First-principles data

## orthorhombic NbCuNi$_6$ (Cmmm, No. 65)
HSE06 hybrid DFT results
volume: 11.4 Å³/atom

## cubic LiScNiSi (F-43m, No. 216)
HSE06 hybrid DFT results
volume: 13.1 Å³/atom